Task: estimate the r²SCAN result for an O atom (bonded to 2 Ga and 1 Zn; 2.60 Å from the defect) at an O vacancy holding one H (charge -1; as H on metal; the missing O was bonded to 1 In, 2 Ga and 1 Zn; nearest metals Ga at 1.8 Å, Ga at 2.1 Å, In at 2.3 Å, Zn at 2.4 Å and In at 3.7 Å) in non-crystalline InGaZnO4 (remark: such values missed their lab check; a learned potential made the glass; metals trap two of the electrons, and in HSE06 such forms are almost never as stable as charge +1).
Answer: NQCC C_Q for ¹⁷O 5.67 MHz and EFG asymmetry parameter η 0.61